DFT results

rhombohedral BiSbSeTe2 in R3m, rhombohedral, freestanding sheet, 3-layer stack | PBEsol+D3(BJ) | CBM effective mass: 0.08 mₑ
monoclinic AuAsO4 in C2/c, monoclinic | r²SCAN | CBM effective mass: 2.02 mₑ
monoclinic Ca3MgO12 in C2, monoclinic | GGA-PBEsol | CBM effective mass: 1.89 mₑ
monoclinic LiYI4 in P2/m, monoclinic | rev-vdW-DF2 (remark: doubtful) | CBM effective mass: 0.76 mₑ